{"formula": "WGe2 on H-terminated diamond(110)", "xc": "DFT (r2SCAN)", "interface energy [J/m²]": 0.42}
{"formula": "NbC on In2AsP(110)", "xc": "DFT (r2SCAN)", "interface energy [J/m²]": 0.71}
{"formula": "TiP2S6(110) [Fdd2] with a PdTe2(0001) [P-3m1] overlayer", "xc": "r2SCAN+rVV10 with HSE06 band edges", "remark": "this method failed a lab check: a barrier's change between two metals on one substrate", "electron barrier [eV]": 0.60, "hole barrier [eV]": 1.73}
{"formula": "Tl(0001) on MgO(110) (rock salt type)", "xc": "r2SCAN+rVV10", "spacing [Å]": 2.52}
{"formula": "AlxGa1−xP (x = 0.3125)/InxGa1−xP (x = 0.3125) heterojunction, pseudomorphic on AlP0.9375Sb0.0625(001)", "xc": "HSE06 + spin-orbit coupling", "electron barrier from the first layer into the second [eV]": 0.236, "hole barrier from the first layer into the second [eV]": -0.221, "theoretical first layer's gap [eV]": 2.100, "theoretical second layer's gap [eV]": 2.115}
{"formula": "crystalline HfYN2 on top of amorphous HfSiO4", "xc": "DFT (r2SCAN)", "remark": "a learned potential made the glass", "work function of the parted electrode [eV]": 2.431, "unrelaxed work of separation [J/m²]": 1.813}
{"formula": "ScGe on H-terminated diamond(110)", "xc": "r2SCAN with HSE06 band edges", "remark": "this method failed its lab check", "electron barrier [eV]": 4.90, "hole barrier [eV]": 0.40}
{"formula": "TiSi on Si(100), with Mg segregated at the interface", "xc": "DFT (r2SCAN)", "interface energy [J/m²]": 1.49}
{"formula": "crystalline Mo3W on top of amorphous Al2O3, with 2 O/nm² at the interface", "xc": "r2SCAN with HSE06 band edges", "remark": "a learned potential made the glass; doubtful", "hole barrier [eV]": 3.859}
{"formula": "Ba2Nb5O9(001) [P4/mmm]/MgAl2O4(100) [Fd-3m]", "xc": "r2SCAN+rVV10", "shortest distance across [Å]": 1.86}
{"formula": "Pnnm FeAs2(101) on Pbam PbZrO3(001)", "xc": "r2SCAN+rVV10", "work of separation [J/m²]": 1.17, "shortest distance across [Å]": 1.93, "interface dipole [eV]": 1.39}
{"formula": "Y(0001) on LiNbO3(11−20) (lithium niobate type)", "xc": "r2SCAN+rVV10", "remark": "the interface didn't stay intact", "spacing [Å]": 0.83}
{"formula": "F-43m InAs(100) on I4/mmm Sr4As2O(110)", "xc": "r2SCAN+rVV10", "work of separation [J/m²]": 1.01, "shortest distance across [Å]": 2.24, "interface dipole [eV]": 2.62}
{"formula": "C2/m CuAl(11-2) on P63/mmc WS2(0001)", "xc": "r2SCAN+rVV10", "remark": "this method failed a lab check: work of separation", "work of separation [J/m²]": 0.57}
{"formula": "MgS1−xSex (x = 0.5)/GaAs heterojunction, pseudomorphic on GaAs(110)", "xc": "HSE06 + spin-orbit coupling", "hole barrier from the first layer into the second [eV]": -2.062, "theoretical first layer's gap [eV]": 3.843, "theoretical second layer's gap [eV]": 1.304}
{"formula": "Pd(001) on LaScO3(001) (orthorhombic perovskite type)", "xc": "r2SCAN+rVV10", "spacing [Å]": 1.97}
{"formula": "P3121 Te(10-10) on Fddd Sc2S3(001)", "xc": "r2SCAN+rVV10 with HSE06 band edges", "valence offset (film less substrate) [eV]": 0.97, "conduction offset (film less substrate) [eV]": -0.55}
{"formula": "ErBi on Si(110)", "xc": "r2SCAN with HSE06 band edges", "remark": "this method failed its lab check; 4f levels left out", "electron barrier [eV]": 0.65, "hole barrier [eV]": 0.47}
{"formula": "Sr3Ta on amorphous Al2O3", "xc": "r2SCAN with HSE06 band edges", "remark": "a learned potential made the glass; doubtful", "hole barrier [eV]": 4.967}
{"formula": "Os(10-10) [P63/mmc]/NbBO4(110) [I41/amd]", "xc": "r2SCAN+rVV10", "shortest distance across [Å]": 2.05, "interface dipole [eV]": -1.28}
{"formula": "BiAl0.5Sc0.5O3/AgNbO3 on BiAl0.5Sc0.5O3(001)", "xc": "a dielectric-dependent hybrid + spin-orbit coupling", "hole barrier from the first layer into the second [eV]": 0.060, "theoretical first layer's gap [eV]": 3.158, "theoretical second layer's gap [eV]": 2.177}
{"formula": "Hf3Zr on top of amorphous HfSiO4", "xc": "DFT (r2SCAN)", "remark": "a learned potential made the glass; this method failed a lab check: effective work function on HfO₂", "effective work function [eV]": 4.100}
{"formula": "PtSi on Si(001), with segregated Au", "xc": "DFT (r2SCAN)", "interface energy [J/m²]": 0.79}
{"formula": "Be(0001) [P63/mmc]/RbHgF3(110) [Pm-3m]", "xc": "r2SCAN+rVV10", "remark": "this method failed a lab check: work of separation", "work of separation [J/m²]": 1.69}
{"formula": "CuPd(110) on SnO2(100) (rutile type)", "xc": "r2SCAN+rVV10 with HSE06 band edges", "electron barrier [eV]": -0.13}
{"formula": "KTaO3/YAlxIn1−xO3 (x = 0.25) heterojunction, pseudomorphic on SrTiO3(001)", "xc": "a dielectric-dependent hybrid + spin-orbit coupling", "hole barrier from the first layer into the second [eV]": -0.429, "theoretical first layer's gap [eV]": 3.854, "theoretical second layer's gap [eV]": 5.338}
{"formula": "Ru2B3 on Ge(111)", "xc": "r2SCAN with HSE06 band edges", "remark": "this method failed its lab check", "electron barrier [eV]": 0.73, "hole barrier [eV]": -0.07}
{"formula": "TiNi2Ga on Si(001)", "xc": "r2SCAN with HSE06 band edges", "remark": "this method failed its lab check", "electron barrier [eV]": 0.38, "hole barrier [eV]": 0.74}
{"formula": "Al(001) on C-terminated MoC(0001) (tungsten carbide type)", "xc": "r2SCAN+rVV10", "remark": "this method failed its lab check", "work of separation [J/m²]": 6.62, "work of adhesion (at most twice the metal's surface energy) [J/m²]": 2.39, "contact angle [degrees]": 0}
{"formula": "ScS(100) [Fm-3m]/BeO(10-10) [P63mc]", "xc": "r2SCAN+rVV10", "remark": "this method failed a lab check: work of separation", "work of separation [J/m²]": 0.52}
{"formula": "amorphous Hf2Sc2O7 on GaN", "xc": "r2SCAN with hybrid band edges", "remark": "a learned potential made the glass; this method failed a lab check: barrier for electrons", "electron barrier [eV]": 1.897}
{"formula": "largely disordered La on top of amorphous HfO2, with 4.5 O/nm² at the interface", "xc": "r2SCAN with HSE06 band edges", "remark": "a learned potential made the glass; doubtful", "hole barrier [eV]": 4.616}